Simulation summary

| crystal | space group | system | method | remark | result |
|---|---|---|---|---|---|
| aqueous HI | - | singlet | B3LYP-D4/C-PCM with no outer waters | - | harmonic wavenumber 2272 cm-1 |
| the CsCl-type NiAl(110) / 27.6 O atoms per nm² / CsCl-type NiAl(110) junction | - | listed from the bottom up, close-packed rows parallel | r2SCAN + Landauer transport | this method missed its lab check on sharp joins of pure metals; an idealized interface; tunneling, so only an order of magnitude; it has moments that may be an artifact; a lower structure may exist | spin-up RA product 297 fΩ m²; specific resistance for spin-down electrons 391 fΩ m² |
| TiN | Fm-3m | free-standing 1.83 nm thick (111) film, 15 atomic layers, both faces Ti-terminated, 300 K, current along [10-1] | r2SCAN | not checked against measurements; magnetic here, unlike the bulk, perhaps spuriously | ballistic electrical conductance per unit width with a rigid -0.2 eV shift of the Fermi level 14.1 G₀/nm; ballistic electrical conductance per unit width with a rigid -0.1 eV shift of the Fermi level 14.6 G₀/nm; ballistic electrical conductance per unit width with a rigid +0.1 eV shift of the Fermi level 16.0 G₀/nm; ballistic electrical conductance per unit width with a rigid +0.2 eV shift of the Fermi level 17.2 G₀/nm |
| Ru | P6₃/mmc, #194 | unsupported nanowire of diameter 1.15 nm with its axis along [101̄0], made, 36 atoms per unit cell, T = 300 K, transport along the wire axis | RPBE on rescaled r2SCAN geometries | not checked against measurements; functionals differ widely on its moments | ballistic electrical conductance for a chemical potential shift of -0.2 eV 8.90 G₀; ballistic electrical conductance for a chemical potential shift of -0.1 eV 7.33 G₀; ballistic electrical conductance for a chemical potential shift of +0.1 eV 8.29 G₀; ballistic electrical conductance for a chemical potential shift of +0.2 eV 8.99 G₀ |
| beta-Si₃N₄ | - | carbon in an interstitial position (Cᵢ), charge 0, spin 1, about Cs symmetry, nucleus: Si with 4 N at 1.72 to 1.74 Å, 3.3 Å from the atom with the most spin, mean of 2 alike | DD-PBE0 on HSE06 geometries | - | atomic spin population (Voronoi partitioning) 0.001 electrons |
| tetragonal BaNi₂As₂ | I4/mmm, #139 | cell and coordinates from the r²SCAN meta-GGA | PBEsol + Boltzmann transport with a constant relaxation time | the same calculation in r2SCAN missed its lab check on Hall coefficients for a constant mean free path; a component's sign depends on the scattering that is assumed; so anisotropic that a polycrystal's value can lie far from the mean | ordinary Hall coefficient for B ∥ a and ω_cτ ≪ 1 at 295 K (R_H < 0 for electrons) -0.763 ×10⁻¹⁰ m³/C; ordinary Hall coefficient R_0 in the low-field limit (T = 295 K, H ∥ c, negative for electrons) -0.193 ×10⁻¹⁰ m³/C; directionally averaged low-field Hall coefficient R_0 at T = 295 K -0.573 ×10⁻¹⁰ m³/C |
| amorphous In-Ga mixed oxide with a molar In-to-Ga ratio of 2:1 | - | O atom (neighbours Ga at 1.92 Å (which has 4 O), Ga at 1.93 Å (6 O), In at 2.23 Å (4 O), In at 2.62 Å (7 O); 2.34 Å from the defect) at an O vacancy (charge 0; the missing O was bonded to 2 In and 1 Ga; nearest metals In at 1.5 Å, In at 1.8 Å, Ga at 1.9 Å, Ga at 3.5 Å and In at 3.6 Å) | r2SCAN ΔSCF | not checked against measurements; a learned potential made the glass | E_B(O 1s) − ⟨E_B(O 1s, defect-free film)⟩ -0.26 eV |
| CH3CH2CH2CH3 adsorbed on Si-terminated CoSi2(111) | - | - | RPBE//rev-vdW-DF2 | the same calculation in rev-vdW-DF2 missed its lab check | adsorption energy E_ads (negative = bound) 0.19 eV; formation energy (reference species: CH₄(g), H₂(g)) 2.57 eV |
| gas-phase dissociation CuCp → Cu + Cp | - | - | B2GP-PLYP-D3(BJ)//ωB97X-D3(BJ) | not checked against measurements | bond dissociation energy (BDE) at 0 K 2.36 eV |
| gas-phase reaction Se(CF3)2 → Se(CF3) + CF3 | - | - | a collision-limit estimate on ωB97M(2)//PBE0-D3(BJ) | not checked against measurements | log10 of the upper-bound first-order rate constant (s⁻¹) in the high-pressure limit at 200 °C -10.0; log10 of the upper-bound first-order rate constant (s⁻¹) in the high-pressure limit at 300 °C -4.9; log10 of the upper-bound first-order rate constant (s⁻¹) in the high-pressure limit at 400 °C -1.3 |
| amorphous Ga-Zn mixed oxide with a molar Ga-to-Zn ratio of 5:1 | - | O atom (bonded to 3 Ga; 2.95 Å from the defect) at an O vacancy (charge +2; the missing O was bonded to 1 Ga and 2 Zn; nearest metals Ga at 2.3 Å, Zn at 2.9 Å, Ga at 2.9 Å, Zn at 2.9 Å and Ga at 3.3 Å) | r2SCAN | such values missed their lab check; a learned potential made the glass | C_Q (e²qQ/h) of ¹⁷O 5.50 MHz; η (EFG) 0.26 |
| HfO₂ | P4₂/nmc, #137 | calcium dopant on a hafnium site (CaHf), μ_i = μ_i(pure element) for every species | r2SCAN with HSE06 band edges | not checked against measurements | defect formation energy with E_F halfway between the VBM and CBM 2.43 eV; stable charge state q at midgap E_F -2 e |
| alpha-quartz SiO₂ | P3₂21, #154 | palladium dopant on a silicon site (PdSi), overall spin moment 2 μB when the defect charge is 0, 1 μB when it is -1, metastable arrangement when it is 0 | DD-r2SCAN | a lower state was found | acceptor level (0/−) above E_v 4.00 eV; acceptor level (0/−) below E_c 6.58 eV |
| layered hexagonal AlN doped with 20.8 cat% Sc, held flat | - | stress-free, Al₃₈Sc₁₀N₄₈ SQS supercell, one configuration | r2SCAN | - | lattice parameter a 3.379 angstrom; lattice parameter c 4.242 angstrom |
| bimolecular gas-phase exchange HfF₄ + Al(C₂H₅)₃ → Hf(C₂H₅)F₃ + Al(C₂H₅)₂F | - | - | r2SCAN-D4 on a saddle from the learned potential OrbMol-v2 | not checked against measurements; DFT didn't confirm this saddle | zero-point-exclusive TS energy relative to the reactants at infinite separation (S = 0 path, elementary step 1 of 2) -96.8 kJ mol⁻¹ |
| the gas-phase reaction HfCl4 → HfCl3 + Cl | - | - | ωB97M-V//PBE0-D3(BJ) | not checked against measurements | bond dissociation enthalpy at 298 K 503.4 kJ mol⁻¹; Gibbs free energy of reaction at 298 K and 1 bar 461 kJ mol⁻¹; Gibbs free energy of reaction at 500 K and 1 bar 431 kJ mol⁻¹; Gibbs free energy of reaction at 700 K and 1 bar 402 kJ mol⁻¹ |
| AlAs | - | diffusion of interstitial oxygen, path: the lowest for long-range travel, charge -2 | r2SCAN | a rival form or path lies close; not checked against measurements | ΔV_m (> 0 if the migration barrier rises under compression) -4.1 Å^3; rate of change of the diffusion barrier with equibiaxial tensile strain in the (001) plane, lowest value over orientations 8 meV/%; strain derivative of the migration barrier for biaxial strain in the (001) plane (tensile positive), maximum over orientations 44 meV/%; min. dE_m/dε over orientations (uniaxial stress ∥ [110], tensile ε > 0) -66 meV/%; upper limit over orientations of the slope of hopping barrier versus tensile strain, uniaxial loading along [110] 74 meV/% |
| CHC adsorbed on IrSi(011) with Si termination (axes b < a < c) | - | surface cell area 1.57 nm² | rev-vdW-DF2 | not checked against measurements; the surface itself rearranges; a forced packing, past saturation | average formation energy per adsorbate with respect to CH₄ and H₂ gases, 12.7 adsorbates/nm² 4.23 eV |
| HCN(ads) → CN(ads) + H(ads) on RhAl(110) with mixed Al/Rh termination | - | - | r2SCAN+rVV10//rev-vdW-DF2 | not checked against measurements | reaction energy for separately adsorbed reactants and products -0.21 eV |
| cyclo[C(CH₂CH₃)(SiH)CHCHCHCH]* → cyclo[C(CH₂CH₃)(Si)CHCHCHCH]* + H* on Ni/Si-terminated NiSi(111) | - | - | rev-vdW-DF2 | this method missed its lab check; the surface itself rearranges | E_TS − E_IS, with the adsorbed reactant as initial state 0.64 eV |
| the Σ11 (113)[1-10] symmetric tilt grain boundary in diamond-cubic Si | - | - | r2SCAN | - | shortest Si-Si distance 2.33 angstrom |
| the reaction Al(C2H5)3* + TiCl4* → Al(C2H5)3Cl* + TiCl3* on Al-terminated Al3Ti(110) | - | - | harmonic transition-state theory on RPBE//rev-vdW-DF2 | only an estimate, as no saddle converged; a reactant or product has no intact minimum | log10 of the reverse rate coefficient in s⁻¹ per surface site at 300 °C, for unit coverages of the reacting species 0.6 |
| formation of Ir(acac)* and CH₃C(O)CC(CH₃)O* from the adsorbed acetylacetonato complex Ir(CH₃C(O)CC(CH₃)O)(acac) on Ir(211) | - | acac: acetylacetonate | harmonic transition-state theory on optB88-vdW//rev-vdW-DF2 | the same calculation in rev-vdW-DF2 missed its lab check on barriers | log10(k_1/s⁻¹), forward step, T = 200 °C 2.7; log10(k_1/s⁻¹), forward step, T = 300 °C 4.3; log10(k_1/s⁻¹), forward step, T = 400 °C 5.4; log10 of the reverse rate coefficient in s⁻¹ per surface site at 300 °C, for unit coverages of the reacting species 3.2 |
| BP | F-43m | Frank partial of interstitial type, Burgers vector 1/3⟨111⟩, line along ⟨110⟩, fault plane (111), core structure: 5/7 ring, with every atom fourfold, dipole array with cores 16 Å apart | r2SCAN | not checked against measurements | prelogarithmic factor Kb²/4π 0.687 eV/Å; volume change per unit dislocation length, B/P core average 2.0 Å³/Å |